Simulation summary

formula	symmetry	functional	remark	E_form [eV atom⁻¹]
trigonal InSc₃N₂As₂	P3m1, no. 156	GGA-PBEsol	-	-0.71
tetragonal Ba₄SbAs	P4/mmm, no. 123	HSE	-	-1.01
cubic magnesium zirconium nitride (MgZr₃N)	Pm-3m, no. 221	GGA-PBEsol	-	-0.83
orthorhombic scandium gallium nitride (Sc₂Ga₃N₅)	Imm2, no. 44	optB88-vdW	doubtful: it includes the strain energy of another functional's geometry	-1.05